## ordered In₀.₅Al₀.₅Sb (P3m1, #156)
PBEsol results
volume: 32 Å³/atom

## SnPbSi₂Ge₄ (I-4, #82)
PBE results
volume: 26 Å³/atom

## Mg2Hg3O5 (Imm2)
PBEsol results
volume: 15 Å³/atom

## TiMoRu₆ (P-6m2, #187)
PBE results
volume: 14 Å³/atom

## ordered Ge₀.₅Si₀.₅O₂ (C222₁, #20), under uniaxial strain of +1% in the [001] direction
PBEsol results
volume: 15 Å³/atom

## Ag₄InBi (P-6m2, #187), P = 8 GPa
MACE-MPA-0 (machine-learned potential) results
volume: 19 Å³/atom

## bulk Janus 2H-MoSSe, P = 1 GPa
rev-vdW-DF2 results
volume: 19 Å³/atom

## NbP (P-6m2, #187), -0.75% equibiaxial strain in (10-10)
r2SCAN results
volume: 16 Å³/atom